Formula & Symmetry & Case & expt. & Functional & Remark & Surface energy [J/m²] \\
\hline
(11-20)-oriented ordered Cd0.5Zn0.5Se0.5Te0.5 surface & R3m & 12.7 Å film & - & PET-OMat-S (machine-learned potential) & - & 0.10 \\
Tc & Fm-3m & (001) surface, 15.5 Å film & - & PBE+rVV10L & doubtful: it includes the strain energy of another functional's geometry & 3.38 \\
(0001)-oriented ilmenite CdSnO3 surface & R-3 & 5.0 Å film & - & MACE-MPA-0 (machine-learned potential) & - & 0.60 \\
B20 CoSi & P213 & (001) surface, 13.2 Å film & - & MACE-MPA-0+D3(BJ) (machine-learned potential) & - & 2.85 \\
(010)-oriented ordered Sn0.5Ge0.5S0.5Te0.5 surface & Cm & 4.2 Å film & - & PBE & - & 0.16 \\
(10-10)-oriented ZrN surface & P63/mmc & 5.5 Å film & - & LDA & doubtful: it includes the strain energy of another functional's geometry & 1.91 \\
MgSiO3 & C2/m & (100) surface, 6.3 Å film & - & PBE & - & 0.11 \\
(110)-oriented CoAgAl2 surface & P4/mmm & 4.0 Å film & - & PET-OMat-S (machine-learned potential) & - & 1.40 \\
(11-20)-oriented TiSiC2 surface & P3m1 & 8.0 Å film & - & PET-OMat-S (machine-learned potential) & - & 1.86 \\
MgZnTe2 & Pmn21 & (100) surface, 4.5 Å film & - & PW91 & - & 0.26 \\
(100)-oriented ordered Ga0.5Al0.5 surface & Aem2 & 4.6 Å film & - & PBEsol & doubtful: it includes the strain energy of another functional's geometry & 0.83 \\
(0001)-oriented rhombohedral Ni3S2 surface & - & 9.3 Å film & - & r2SCAN+rVV10 & doubtful: it includes the strain energy of another functional's geometry & 1.69 \\
(110)-oriented GaAs surface & - & 18.4 Å film & surface energy = 0.73 J/m² (single crystal, (110) face, indentation bend fracture) & PBEsol & doubtful: it includes the strain energy of another functional's geometry & 0.74 \\
(11-20)-oriented Co6Cu surface & R-3m & 6.1 Å film & - & PBEsol & - & 2.77 \\
(100)-oriented C54-TiSi2 surface & - & 4.8 Å film & - & optB88-vdW & doubtful: it includes the strain energy of another functional's geometry & 2.01 \\
ferruccite (NaBF4) & Cmcm & (001) surface plane, 10.4 Å film & - & r²SCAN & - & 0.19 \\